Simulation summary

| Formula | Space group | System | Method | Remark | ⁶⁹Ga isotropic hyperfine coupling [MHz] | Ga-69 dipolar hyperfine constant A_dip (A∥ = A_iso + 2A_dip) [MHz] |
|---|---|---|---|---|---|---|
| hexagonal gallium nitride | - | complex formed by N-site S and a N vacancy, charge +1, spin 1/2, about C1 symmetry, nucleus: Ga with 3 N at 1.95 to 1.96 Å and 1 Ga at 2.62 Å, 3.27 Å from the atom with the most spin | DD-PBE0 on HSE06 geometries | the isotropic part lacks core polarization | 397 | 27.1 |
| beta-gallium oxide | C2/m, #12 | complex formed by Ga-site Li and Ga-site Li, charge -1, spin 1/2, on the Ga site with 4 O at a mean 1.84 Å and the Ga site with 4 O at a mean 1.84 Å, about C2 symmetry, nucleus: Ga with 6 O at 1.92 to 2.11 Å, 4.46 Å from the atom with the most spin, mean of 2 alike | HSE06 | the isotropic part lacks core polarization | -1.93 | 0.15 |
| ZB gallium arsenide | - | complex formed by As-site Se and a Ga vacancy, charge -1, spin 1/2, about Cs symmetry, nucleus: Ga with 4 As at 2.43 to 2.47 Å, 2.43 Å from the atom with the most spin, mean of 2 alike | HSE06 | probably depends on the cell's size; the isotropic part lacks core polarization | -35.2 | 1.94 |
| 3C-gallium phosphide | - | complex formed by Ga-site Si and a Ga vacancy, charge 0, spin 1, about Cs symmetry, nucleus: Ga with 4 P at 2.35 to 2.38 Å, 2.35 Å from the atom with the most spin, mean of 2 alike | HSE06 | the isotropic part lacks core polarization | -24.2 | 1.79 |